Compound, Space group, Case, Method, d_NN(Pt–Se) at q = -2 [Å], "off-center distance of the Pt dopant, charge state -2 [Å]"
2H-WSe2, P63/mmc, Pt at the W position, DFT-HSE06, 2.41, 0.73